Calculated properties

With r²SCAN, we obtain for Sr2Pt6GeP (Pmmn) a plasma frequency of 3.36 eV, a Fermi velocity v_F (rms) of 4.55 ×10⁵ m/s, a product of electrical resistivity ρ and carrier mean free path λ of 21.8 ×10⁻¹⁶ Ω m², a minimum plasma frequency of 2.93 eV, a largest principal plasma frequency of 3.61 eV and a figure of merit ρλ along the optimal transport axis of 18.4 ×10⁻¹⁶ Ω m².
With r²SCAN, we obtain for NiIr2InB (P4/mmm) a plasma frequency of 2.24 eV, a Fermi velocity v_F (rms) of 3.37 ×10⁵ m/s, a product of electrical resistivity ρ and carrier mean free path λ of 37.9 ×10⁻¹⁶ Ω m², a minimum plasma frequency of 2.01 eV, a largest principal plasma frequency of 2.64 eV and a figure of merit ρλ along the optimal transport axis of 25.6 ×10⁻¹⁶ Ω m².
Calculations on orthorhombic Mn-Co-Sn compound MnCo₂Sn₃ (Cmmm, No. 65) with r²SCAN yield a plasma frequency of 1.30 eV, a Fermi velocity v_F (rms) of 1.94 ×10⁵ m/s, a product of electrical resistivity ρ and carrier mean free path λ of 62.2 ×10⁻¹⁶ Ω m², a minimum plasma frequency of 1.09 eV, a largest principal plasma frequency of 1.50 eV and a figure of merit ρλ along the optimal transport axis of 49.5 ×10⁻¹⁶ Ω m².
With r²SCAN, we obtain for tetragonal Ti-Ir-Au compound Ti₂Ir₂Au (P4/mbm, No. 127) a plasma frequency of 4.02 eV, a Fermi velocity v_F (rms) of 4.43 ×10⁵ m/s, a product of electrical resistivity ρ and carrier mean free path λ of 14.3 ×10⁻¹⁶ Ω m², a minimum plasma frequency of 3.76 eV, a largest principal plasma frequency of 4.14 eV and a figure of merit ρλ along the optimal transport axis of 14.3 ×10⁻¹⁶ Ω m².